InAsO4 (Cmcm)
functional: PBEsol
bulk modulus: 77 GPa